Relaxed structures from a DFT study of these cases:
- Al on Si's site with added H near the interface of SiO2 on the polar faces of 4H-SiC
- Al on Si's site near the interface of SiO2 on the polar faces of 4H-SiC

They can include metastable forms and reference structures, such as a clean host or a free molecule. Learned potentials proposed many of the starting structures, and made any amorphous part.

A periodic cell (AlC91H9O63Si119), relaxed in r2SCAN:
283
Lattice="11.0972 0 0 -0.4268 11.089 0 -0.8096 0.6209 25.9901" pbc="T T T"
C 4.059 4.628 0.493
C 4.929 1.63 0.635
C 3.167 7.62 0.614
C 7.959 1.037 0.723
C 1.883 2.374 0.749
C 0.971 5.294 0.722
C 6.155 6.857 0.692
C 8.273 9.02 0.698
C 2.316 10.555 0.746
C 10.848 0.097 0.766
C 10.013 3.044 0.778
C 7.032 3.885 0.766
C 9.182 6.06 0.809
C 0.179 8.281 0.801
C 5.301 9.812 0.769
Si 3.624 2.892 1.223
Si 2.755 5.846 1.157
Si 6.593 2.17 1.335
Si 5.736 5.123 1.282
Si 7.85 7.314 1.343
Si 4.872 8.081 1.316
Si 1.895 8.815 1.329
Si 7.03 10.319 1.256
Si 1.458 0.653 1.372
Si 0.605 3.57 1.374
Si 8.736 4.309 1.381
Si -0.226 6.577 1.429
Si 9.977 9.485 1.381
Si 4.032 11.04 1.35
Si 9.631 1.357 1.486
C 2.753 5.836 3.109
C 6.592 2.149 3.221
C 3.618 2.894 3.152
C 5.726 5.105 3.182
C 7.868 7.311 3.235
C 4.871 8.069 3.198
C 1.904 8.804 3.217
C 7.031 10.313 3.176
C 4.033 11.035 3.229
C 1.466 0.66 3.252
C 9.602 1.379 3.319
C 0.62 3.6 3.252
C 8.735 4.35 3.255
C -0.22 6.562 3.291
C 9.992 9.495 3.284
Si 5.307 3.382 3.835
Si 2.342 4.12 3.814
Si 7.431 5.581 3.845
Si 4.45 6.338 3.813
Si 1.513 7.07 3.828
Si 6.575 8.579 3.811
Si 6.167 0.431 3.852
Si 3.183 1.176 3.851
Si 0.209 1.888 3.915
Si 8.295 2.623 3.881
Si 10.448 4.828 3.884
Si 9.571 7.766 3.874
Si 3.604 9.309 3.854
Si 0.621 10.021 3.879
Si 8.719 10.748 3.896
C 6.166 0.427 5.743
C 5.313 3.382 5.735
C 2.348 4.126 5.727
C 7.441 5.599 5.735
C 4.467 6.346 5.718
C 1.547 7.082 5.713
C 6.549 8.601 5.7
C 3.6 9.317 5.747
C 3.185 1.177 5.753
C 0.2 1.895 5.788
C 8.295 2.634 5.751
C 10.453 4.848 5.76
C 9.595 7.842 5.8
C 0.627 10.037 5.77
C 8.716 10.765 5.774
Si 1.487 0.677 6.409
Si 9.574 1.406 6.392
Si 6.587 2.143 6.381
Si 3.616 2.894 6.389
Si 0.648 3.618 6.388
Si 8.729 4.354 6.394
Si 5.727 5.104 6.368
Si 2.792 5.836 6.386
Si -0.069 6.509 6.378
Si 7.701 7.335 6.366
Si 4.857 8.078 6.373
Si 1.915 8.811 6.396
Si 10.023 9.595 6.418
Si 7.005 10.298 6.401
Si 4.037 11.035 6.392
H 9.467 7.364 6.8
C 8.714 4.274 8.228
C 5.735 5.113 8.244
C -0.123 6.603 8.207
C 7.795 7.395 8.195
C 1.479 0.674 8.293
C 9.582 1.378 8.26
C 6.569 2.125 8.26
C 3.614 2.889 8.285
C 0.645 3.629 8.26
C 2.78 5.84 8.279
C 4.87 8.074 8.263
C 1.915 8.814 8.279
C 10.011 9.533 8.285
C 7.005 10.3 8.285
C 4.032 11.028 8.285
Si 7.005 3.85 8.839
Al 9.16 6.103 8.832
Si 7.87 0.928 8.921
Si 4.882 1.655 8.944
Si 1.909 2.407 8.932
Si 10.028 3.102 8.852
Si 4.046 4.61 8.925
Si 1.065 5.353 8.915
Si 6.158 6.844 8.892
Si 3.185 7.572 8.922
Si 0.213 8.296 8.901
Si 8.276 9.053 8.901
Si 5.303 9.792 8.926
Si 2.335 10.531 8.922
Si -0.664 11.265 8.92
C 10.05 3.102 10.716
C 6.989 3.855 10.693
C 7.877 0.929 10.831
C 1.908 2.414 10.835
C 4.04 4.614 10.83
C 1.052 5.35 10.825
C 9.165 6.136 10.757
C 6.167 6.837 10.79
C 3.193 7.573 10.827
C 0.196 8.299 10.793
C 8.292 9.051 10.799
C 5.308 9.79 10.829
C 2.328 10.53 10.809
C -0.668 11.279 10.807
C 4.881 1.656 10.872
Si 8.738 4.378 11.121
Si 1.472 0.68 11.419
Si 5.776 5.098 11.397
Si -0.268 6.566 11.418
Si 7.891 7.299 11.408
Si 1.895 8.803 11.428
Si 10.012 9.543 11.403
Si 7.021 10.284 11.449
Si 9.586 1.436 11.462
Si 6.609 2.174 11.46
Si 3.602 2.906 11.507
Si 0.601 3.628 11.462
Si 2.763 5.848 11.463
Si 4.903 8.064 11.472
Si 4.022 11.004 11.487
C 8.735 4.327 12.848
C 1.476 0.68 13.276
C 5.815 5.084 13.281
C -0.278 6.538 13.33
C 7.893 7.279 13.313
C 1.877 8.8 13.304
C 10.015 9.559 13.276
C 7.019 10.283 13.34
C 9.584 1.454 13.442
C 6.618 2.178 13.396
C 0.565 3.629 13.419
C 2.784 5.863 13.37
C 4.918 8.059 13.418
C 4.019 10.984 13.41
C 3.582 2.924 13.471
Si 7.638 5.44 13.817
Si 8.354 2.878 13.907
Si 10.193 4.795 13.87
Si 4.554 6.301 13.935
Si 1.423 7.077 13.917
Si 9.594 7.816 13.87
Si 0.616 10.047 13.897
Si 8.73 10.781 13.941
Si 6.168 0.431 13.975
Si 3.163 1.151 13.972
Si 0.225 1.878 14.003
Si 5.347 3.416 13.973
Si 6.66 8.531 13.986
Si 3.555 9.22 14.043
Si 2.246 4.199 14.052
C 8.719 4.408 15.173
H 1.286 7.163 15.365
O 9.535 7.96 15.503
O 0.671 10.217 15.546
O 6.052 0.436 15.593
O 2.959 1.032 15.606
O 5.506 3.624 15.608
O 4.786 6.165 15.568
O 6.98 8.584 15.623
O 8.734 10.532 15.577
O 0.43 1.665 15.667
O 1.995 4.484 15.672
O 3.327 8.948 15.663
Si 8.483 9.023 16.149
Si 1.532 0.551 16.232
H 8.7 4.454 16.259
Si 5.183 4.914 16.533
H 10.394 1.751 17.096
Si 2.398 5.133 17.109
O 2.444 6.749 17.119
Si 3.079 8.247 17.12
Si 6.215 0.753 17.153
O 7.438 1.794 17.323
O 3.878 4.566 17.426
O 6.273 5.281 17.664
O 8.753 8.977 17.719
O 4.878 1.459 17.757
O 4.542 8.181 17.793
O 1.225 11.51 17.835
O 6.077 10.415 17.881
O 10.008 1.533 17.956
O 2.091 9.108 18.076
O 1.495 4.578 18.335
Si 8.6 2.16 18.386
O 8.722 3.782 18.524
Si 5.576 9.071 18.642
O 8.949 6.491 18.706
Si 8.389 7.997 18.947
Si 1.477 10.33 18.944
O 6.777 8.071 19.055
Si 4.552 2.218 19.156
O 2.988 2.599 19.294
Si 5.878 5.043 19.26
O 5.483 3.488 19.429
Si 8.698 5.085 19.487
Si 1.877 3.702 19.658
H 4.829 5.94 19.733
O 0.061 10.022 19.651
O 8.154 1.461 19.78
O 4.847 9.552 19.988
O 7.224 5.238 20.142
O 0.52 2.999 20.204
O 2.5 10.672 20.178
O 4.967 1.164 20.303
O 9.043 8.594 20.286
O 9.796 4.877 20.65
Si 4.054 10.765 20.675
Si 10.088 9.702 20.817
O 2.429 4.654 20.882
Si 8.665 1.174 21.278
Si -0.524 3.609 21.298
O 9.253 10.997 21.314
O 9.514 2.484 21.738
O 1.047 6.706 21.749
O -0.233 9.038 22.078
O 7.349 0.932 22.215
Si 1.645 5.255 22.173
O 4.516 10.665 22.229
O 0.403 4.228 22.501
Si 0.189 7.645 22.751
Si 5.622 11.521 23.066
O 9.961 6.802 23.2
O 2.528 5.522 23.506
O 5.222 1.567 23.835
O 1.136 7.918 24.045
O 8.834 4.459 24.095
O 4.099 3.698 24.21
O 9.772 2.026 24.324
O 5.082 5.984 24.306
O 3.935 8.176 24.262
O 6.678 8.24 24.274
O 2.39 10.113 24.326
O 8.71 10.367 24.331
O 6.162 10.649 24.306
O -0.003 11.227 24.33
O 2.617 1.58 24.356
Si 9.59 5.878 24.465
Si 3.676 5.175 24.597
Si 4.07 2.203 24.741
Si 5.321 7.508 24.812
Si 2.439 8.557 24.755
Si 7.315 9.665 24.831
Si 1.499 11.315 24.893
Si 9.632 11.616 24.887
Si 8.8 3.12 25.039
O 7.446 2.14 25.316
O -0.096 5.664 25.282
O 8.549 6.763 25.352
H 0.992 3.005 25.644
H 6.257 4.494 25.661
H -0.659 8.858 25.696
H 4.458 10.447 25.667

A periodic cell (AlC91H9O63Si119, charge +1, net moment 1 μB), relaxed in r2SCAN:
283
Lattice="11.0972 0 0 -0.4268 11.089 0 -0.8096 0.6209 25.9901" pbc="T T T"
C 4.054 4.631 0.499
C 4.923 1.631 0.639
C 3.162 7.62 0.619
C 7.954 1.038 0.723
C 0.965 5.296 0.721
C 6.151 6.859 0.692
C 8.27 9.022 0.693
C 2.309 10.555 0.749
C 10.844 0.106 0.754
C 1.878 2.377 0.754
C 10.007 3.046 0.778
C 7.026 3.886 0.769
C 9.177 6.061 0.808
C 0.176 8.283 0.797
C 5.295 9.812 0.771
Si 3.618 2.894 1.224
Si 2.747 5.848 1.159
Si 7.026 10.319 1.249
Si 6.587 2.171 1.333
Si 5.731 5.126 1.282
Si 7.847 7.316 1.339
Si 4.867 8.08 1.316
Si 1.888 8.813 1.331
Si 4.024 11.038 1.349
Si 1.452 0.655 1.369
Si 0.598 3.574 1.375
Si 8.731 4.311 1.379
Si -0.232 6.579 1.427
Si 9.976 9.494 1.365
Si 9.627 1.359 1.481
C 2.744 5.837 3.121
C 6.584 2.147 3.225
C 3.611 2.893 3.159
C 5.721 5.106 3.188
C 7.867 7.315 3.229
C 4.866 8.067 3.203
C 1.896 8.8 3.225
C 7.026 10.312 3.175
C 4.025 11.03 3.233
C 1.461 0.662 3.255
C 9.596 1.381 3.321
C 0.611 3.603 3.259
C 8.729 4.349 3.258
C -0.228 6.564 3.285
C 9.993 9.515 3.253
Si 6.161 0.426 3.845
Si 3.176 1.173 3.847
Si 5.302 3.382 3.831
Si 2.333 4.12 3.814
Si 7.43 5.585 3.84
Si 4.441 6.336 3.811
Si 1.492 7.066 3.842
Si 6.575 8.576 3.804
Si 0.203 1.889 3.912
Si 8.289 2.622 3.875
Si 10.438 4.837 3.887
Si 9.579 7.798 3.876
Si 3.597 9.302 3.853
Si 0.612 10.021 3.871
Si 8.718 10.745 3.884
C 6.157 0.416 5.744
C 5.306 3.378 5.741
C 2.336 4.12 5.735
C 7.435 5.592 5.745
C 4.45 6.338 5.725
C 1.49 7.068 5.743
C 6.562 8.582 5.702
C 3.177 1.168 5.757
C 0.193 1.89 5.794
C 8.286 2.616 5.756
C 10.434 4.84 5.775
C 9.574 7.8 5.77
C 3.598 9.298 5.756
C 0.614 10.023 5.774
C 8.715 10.747 5.773
Si 7.823 7.349 6.276
Si 1.476 0.663 6.399
Si 9.572 1.387 6.378
Si 6.575 2.132 6.369
Si 3.606 2.888 6.381
Si 0.633 3.621 6.382
Si 8.719 4.339 6.369
Si 5.724 5.105 6.354
Si 2.76 5.838 6.378
Si -0.215 6.566 6.377
Si 4.874 8.064 6.358
Si 1.901 8.791 6.387
Si 10.004 9.528 6.393
Si 7.002 10.286 6.379
Si 4.027 11.021 6.383
H 8.925 7.345 8.1
C 8.698 4.223 8.232
C 7.829 7.447 8.182
C 1.48 0.665 8.295
C 9.579 1.358 8.263
C 6.555 2.113 8.263
C 3.612 2.883 8.288
C 0.639 3.621 8.273
C 5.747 5.105 8.252
C 2.782 5.834 8.284
C -0.146 6.588 8.25
C 4.914 8.056 8.266
C 1.918 8.797 8.285
C 10.009 9.524 8.29
C 6.99 10.314 8.282
C 4.026 11.012 8.286
Si 10.034 3.064 8.846
Si 6.987 3.822 8.835
Si 7.862 0.93 8.913
Si 4.869 1.639 8.938
Si 1.91 2.397 8.928
Si 4.043 4.602 8.921
Si 1.077 5.346 8.915
Al 9.255 5.91 8.926
Si 6.173 6.812 8.906
Si 3.2 7.561 8.919
Si 0.213 8.288 8.913
Si 8.271 9.142 8.921
Si 5.302 9.788 8.925
Si 2.331 10.518 8.919
Si -0.655 11.251 8.909
C 10.047 3.085 10.737
C 6.981 3.835 10.71
C 7.876 0.919 10.832
C 1.909 2.407 10.839
C 4.042 4.607 10.834
C 1.058 5.342 10.838
C 9.159 6.096 10.844
C 6.177 6.829 10.796
C 3.199 7.567 10.831
C 0.196 8.291 10.81
C 8.294 9.052 10.809
C 5.309 9.784 10.834
C 2.327 10.522 10.812
C -0.662 11.268 10.807
C 4.873 1.645 10.873
Si 8.715 4.311 11.102
Si 1.477 0.673 11.422
Si 5.767 5.092 11.401
Si -0.233 6.565 11.446
Si 7.875 7.314 11.425
Si 1.902 8.799 11.435
Si 10.02 9.541 11.414
Si 9.589 1.405 11.456
Si 6.593 2.146 11.454
Si 3.602 2.9 11.512
Si 0.615 3.62 11.47
Si 2.772 5.845 11.471
Si 4.902 8.065 11.478
Si 7.013 10.282 11.459
Si 4.017 10.995 11.492
C 8.758 4.384 12.879
C 1.48 0.682 13.28
C 5.818 5.089 13.28
C 7.899 7.298 13.321
C 1.885 8.804 13.311
C 10.02 9.563 13.284
C 7.021 10.289 13.346
C 9.591 1.451 13.437
C 6.619 2.179 13.388
C 0.575 3.628 13.425
C 2.791 5.865 13.379
C -0.263 6.551 13.35
C 4.923 8.062 13.422
C 4.021 10.985 13.414
C 3.59 2.925 13.479
Si 7.61 5.487 13.808
Si 8.347 2.825 13.867
Si 10.248 4.817 13.876
Si 4.556 6.309 13.945
Si 1.445 7.089 13.937
Si 9.604 7.831 13.889
Si 0.625 10.052 13.908
Si 6.164 0.427 13.985
Si 3.167 1.151 13.983
Si 0.236 1.876 14.014
Si 5.351 3.42 13.982
Si 6.655 8.547 14.001
Si 8.731 10.775 13.951
Si 2.258 4.202 14.067
Si 3.559 9.223 14.056
C 8.722 4.403 15.086
H 1.292 7.168 15.382
O 9.533 7.963 15.515
O 6.054 0.445 15.595
O 2.96 1.032 15.612
O 5.536 3.634 15.607
O 4.805 6.166 15.569
O 6.985 8.588 15.629
O 0.673 10.219 15.552
O 8.737 10.536 15.582
O 0.434 1.665 15.67
O 1.984 4.491 15.676
O 3.331 8.943 15.669
Si 1.536 0.55 16.249
H 8.652 4.358 16.178
Si 8.485 9.031 16.17
Si 5.191 4.916 16.544
H 10.419 1.768 17.135
Si 2.399 5.132 17.123
O 2.453 6.748 17.117
Si 3.085 8.248 17.137
Si 6.227 0.753 17.163
O 7.46 1.787 17.306
O 3.88 4.557 17.412
O 6.281 5.287 17.668
O 8.758 8.986 17.732
O 4.893 1.463 17.759
O 4.552 8.181 17.794
O 1.226 11.511 17.845
O 6.088 10.408 17.873
O 10.015 1.525 17.979
O 2.093 9.113 18.078
O 1.498 4.575 18.341
Si 8.605 2.164 18.389
O 8.729 3.792 18.477
O 8.958 6.494 18.688
Si 5.584 9.07 18.65
Si 8.396 7.994 18.958
Si 1.477 10.328 18.961
O 6.783 8.067 19.056
Si 4.563 2.219 19.163
O 3.001 2.606 19.289
Si 5.897 5.042 19.271
O 5.5 3.487 19.421
Si 8.72 5.083 19.467
Si 1.886 3.7 19.67
H 4.847 5.938 19.742
O 0.059 10.017 19.654
O 8.139 1.485 19.782
O 4.85 9.558 19.987
O 7.251 5.23 20.136
O 0.538 2.982 20.211
O 2.503 10.672 20.185
O 4.973 1.163 20.305
O 9.05 8.584 20.296
O 9.823 4.864 20.616
Si 4.057 10.766 20.686
Si 10.087 9.703 20.827
O 2.432 4.661 20.884
Si 8.658 1.181 21.28
Si -0.512 3.602 21.296
O 9.241 10.999 21.297
O 9.516 2.486 21.731
O 1.045 6.713 21.749
O -0.234 9.045 22.087
O 7.344 0.938 22.215
Si 1.645 5.263 22.176
O 4.519 10.664 22.235
O 0.405 4.231 22.498
Si 0.186 7.648 22.756
Si 5.62 11.526 23.073
O 9.958 6.802 23.198
O 2.525 5.528 23.509
O 5.215 1.573 23.834
O 8.827 4.462 24.094
O 1.13 7.917 24.05
O 4.09 3.7 24.215
O 9.762 2.031 24.313
O 5.079 5.984 24.309
O 3.93 8.176 24.263
O 6.672 8.244 24.27
O 2.385 10.113 24.328
O 8.705 10.371 24.325
O 6.158 10.656 24.312
O -0.007 11.232 24.324
O 2.611 1.581 24.36
Si 9.585 5.879 24.464
Si 3.672 5.178 24.6
Si 4.063 2.205 24.742
Si 5.317 7.509 24.811
Si 2.435 8.557 24.758
Si 7.313 9.666 24.828
Si 1.493 11.315 24.893
Si 9.627 11.623 24.877
Si 8.793 3.122 25.036
O 7.44 2.142 25.318
O -0.1 5.661 25.282
O 8.544 6.765 25.351
H 0.986 3.01 25.648
H 6.249 4.496 25.664
H -0.654 8.854 25.691
H 4.45 10.444 25.669

A periodic cell (AlC91H9O63Si119, charge +2), relaxed in r2SCAN:
283
Lattice="11.0972 0 0 -0.4268 11.089 0 -0.8096 0.6209 25.9901" pbc="T T T"
C 4.049 4.633 0.498
C 4.92 1.633 0.637
C 3.16 7.623 0.614
C 7.953 1.042 0.714
C 0.957 5.293 0.708
C 6.151 6.861 0.689
C 8.269 9.025 0.69
C 2.307 10.56 0.745
C 10.842 0.108 0.751
C 1.875 2.381 0.752
C 10.002 3.046 0.774
C 7.021 3.887 0.766
C 9.179 6.059 0.793
C 0.176 8.286 0.793
C 5.292 9.815 0.767
Si 3.614 2.899 1.224
Si 2.744 5.858 1.16
Si 7.02 10.325 1.247
Si 6.578 2.174 1.334
Si 5.724 5.131 1.282
Si 7.841 7.328 1.341
Si 4.863 8.086 1.314
Si 1.888 8.821 1.331
Si 4.02 11.044 1.348
Si 1.447 0.659 1.369
Si 0.589 3.574 1.377
Si 8.725 4.311 1.378
Si -0.234 6.593 1.432
Si 9.971 9.501 1.366
Si 9.623 1.362 1.482
C 2.74 5.839 3.119
C 6.584 2.148 3.223
C 3.61 2.895 3.158
C 5.719 5.107 3.187
C 7.868 7.316 3.227
C 4.864 8.068 3.2
C 1.895 8.803 3.224
C 7.025 10.314 3.172
C 4.024 11.032 3.232
C 1.459 0.665 3.254
C 9.594 1.383 3.32
C 0.609 3.606 3.259
C 8.727 4.351 3.255
C -0.229 6.566 3.283
C 9.993 9.517 3.252
Si 6.157 0.428 3.847
Si 3.174 1.176 3.85
Si 5.298 3.384 3.833
Si 2.33 4.123 3.817
Si 7.427 5.588 3.841
Si 4.439 6.339 3.813
Si 1.492 7.073 3.847
Si 6.572 8.579 3.804
Si 0.201 1.892 3.915
Si 8.286 2.624 3.877
Si 10.434 4.839 3.889
Si 9.576 7.804 3.88
Si 3.595 9.305 3.856
Si 0.611 10.025 3.875
Si 8.716 10.748 3.886
C 6.155 0.417 5.745
C 5.304 3.378 5.741
C 2.334 4.121 5.737
C 7.434 5.593 5.744
C 4.449 6.34 5.723
C 1.49 7.071 5.744
C 6.562 8.582 5.7
C 3.175 1.169 5.757
C 0.192 1.892 5.796
C 8.284 2.618 5.757
C 10.433 4.842 5.776
C 9.574 7.802 5.771
C 3.597 9.3 5.755
C 0.614 10.025 5.775
C 8.714 10.749 5.774
Si 7.822 7.351 6.278
Si 1.476 0.664 6.403
Si 9.572 1.389 6.382
Si 6.573 2.133 6.372
Si 3.604 2.887 6.385
Si 0.631 3.622 6.386
Si 8.717 4.341 6.37
Si 5.722 5.105 6.356
Si 2.758 5.839 6.381
Si -0.218 6.568 6.38
Si 4.873 8.065 6.36
Si 1.901 8.794 6.391
Si 10.005 9.531 6.397
Si 7.002 10.287 6.382
Si 4.025 11.022 6.386
H 8.929 7.35 8.101
C 8.697 4.224 8.233
C 7.832 7.447 8.181
C 1.48 0.666 8.296
C 9.579 1.359 8.268
C 6.555 2.113 8.266
C 3.612 2.883 8.288
C 0.639 3.622 8.278
C 5.747 5.105 8.252
C 2.782 5.835 8.283
C -0.144 6.59 8.254
C 4.915 8.057 8.264
C 1.919 8.799 8.286
C 10.009 9.525 8.29
C 6.99 10.314 8.281
C 4.026 11.013 8.287
Si 6.986 3.823 8.836
Si 7.861 0.928 8.917
Si 4.868 1.638 8.942
Si 1.911 2.396 8.933
Si 10.032 3.066 8.851
Si 4.042 4.601 8.924
Si 1.079 5.346 8.92
Al 9.251 5.912 8.926
Si 6.172 6.813 8.907
Si 3.201 7.562 8.922
Si 0.216 8.291 8.917
Si 8.272 9.143 8.922
Si 5.301 9.788 8.927
Si 2.332 10.519 8.922
Si -0.653 11.252 8.914
C 6.984 3.834 10.714
C 7.878 0.918 10.834
C 1.911 2.406 10.841
C 10.047 3.086 10.751
C 4.043 4.606 10.834
C 1.061 5.34 10.84
C 9.161 6.091 10.849
C 6.178 6.829 10.794
C 3.2 7.566 10.831
C 0.198 8.29 10.81
C 8.296 9.053 10.808
C 5.31 9.783 10.833
C 2.328 10.521 10.812
C -0.66 11.266 10.808
C 4.874 1.643 10.874
Si 8.712 4.316 11.106
Si 1.479 0.672 11.427
Si 5.765 5.093 11.401
Si -0.228 6.565 11.446
Si 7.876 7.317 11.42
Si 1.904 8.799 11.439
Si 10.023 9.54 11.417
Si 9.591 1.4 11.46
Si 6.593 2.142 11.455
Si 3.603 2.899 11.518
Si 0.621 3.619 11.476
Si 2.775 5.845 11.475
Si 4.903 8.065 11.48
Si 7.014 10.28 11.462
Si 4.018 10.993 11.495
C 8.763 4.366 12.899
C 1.484 0.679 13.281
C 5.82 5.086 13.277
C -0.259 6.548 13.348
C 7.903 7.296 13.315
C 1.887 8.801 13.311
C 10.024 9.559 13.285
C 7.023 10.285 13.346
C 9.597 1.442 13.44
C 6.62 2.172 13.388
C 0.581 3.624 13.427
C 2.794 5.862 13.38
C 4.926 8.059 13.421
C 4.022 10.981 13.414
C 3.594 2.923 13.481
Si 7.603 5.495 13.801
Si 8.347 2.8 13.862
Si 10.265 4.816 13.876
Si 4.557 6.308 13.948
Si 1.45 7.087 13.939
Si 9.608 7.828 13.89
Si 0.628 10.049 13.912
Si 6.164 0.419 13.988
Si 3.17 1.147 13.987
Si 0.242 1.871 14.02
Si 5.355 3.417 13.986
Si 6.656 8.545 14.001
Si 8.734 10.766 13.954
Si 2.264 4.199 14.073
Si 3.561 9.22 14.061
C 8.728 4.414 15.06
H 1.288 7.162 15.384
O 9.534 7.956 15.514
O 6.054 0.44 15.595
O 2.964 1.029 15.614
O 5.547 3.635 15.607
O 4.811 6.163 15.567
O 6.989 8.579 15.625
O 0.676 10.217 15.554
O 8.739 10.529 15.582
O 0.438 1.663 15.672
O 1.982 4.49 15.677
O 3.333 8.938 15.669
H 8.631 4.341 16.152
Si 8.487 9.024 16.174
Si 1.54 0.547 16.254
Si 5.195 4.915 16.547
Si 2.4 5.129 17.127
O 2.455 6.745 17.113
Si 3.087 8.245 17.141
Si 6.232 0.746 17.166
H 10.43 1.766 17.152
O 7.466 1.781 17.298
O 3.881 4.552 17.408
O 6.284 5.287 17.668
O 8.76 8.983 17.734
O 4.898 1.455 17.762
O 4.554 8.177 17.795
O 1.23 11.511 17.848
O 6.096 10.4 17.87
O 10.017 1.515 17.988
O 2.093 9.111 18.077
O 1.501 4.57 18.344
Si 8.607 2.163 18.385
O 8.735 3.792 18.456
O 8.964 6.492 18.681
Si 5.589 9.065 18.651
Si 8.399 7.989 18.959
Si 1.479 10.325 18.962
O 6.786 8.06 19.056
Si 4.569 2.215 19.164
O 3.008 2.604 19.29
Si 5.904 5.038 19.272
O 5.508 3.482 19.416
Si 8.726 5.079 19.454
Si 1.89 3.693 19.672
H 4.854 5.933 19.747
O 0.058 10.017 19.652
O 8.132 1.496 19.781
O 4.856 9.557 19.987
O 7.262 5.222 20.132
O 0.546 2.972 20.216
O 2.504 10.667 20.187
O 4.975 1.161 20.311
O 9.053 8.578 20.297
O 9.831 4.856 20.603
Si 4.058 10.762 20.683
Si 10.083 9.705 20.821
O 2.433 4.659 20.887
Si 8.655 1.183 21.275
Si -0.51 3.597 21.291
O 9.233 10.998 21.292
O 9.517 2.485 21.735
O 1.045 6.716 21.747
O -0.236 9.054 22.088
O 7.345 0.94 22.218
Si 1.64 5.263 22.171
O 4.516 10.659 22.236
O 0.397 4.236 22.499
Si 0.185 7.655 22.746
Si 5.617 11.525 23.065
O 9.954 6.809 23.191
O 2.514 5.529 23.512
O 5.214 1.568 23.837
O 1.125 7.922 24.049
O 8.816 4.468 24.095
O 4.096 3.704 24.217
O 9.754 2.032 24.313
O 5.076 5.987 24.309
O 3.929 8.181 24.262
O 6.678 8.24 24.274
O 2.386 10.12 24.328
O 8.706 10.369 24.326
O 6.155 10.656 24.311
O -0.009 11.236 24.322
O 2.605 1.591 24.36
Si 9.578 5.883 24.446
Si 3.668 5.181 24.591
Si 4.061 2.207 24.735
Si 2.432 8.562 24.747
Si 5.314 7.513 24.803
Si 7.311 9.669 24.82
Si 1.491 11.32 24.886
Si 9.625 11.623 24.87
Si 8.787 3.124 25.029
O 7.431 2.145 25.319
O -0.113 5.684 25.285
O 8.549 6.773 25.353
H 0.981 3.016 25.646
H 6.242 4.497 25.661
H -0.655 8.857 25.688
H 4.447 10.448 25.664
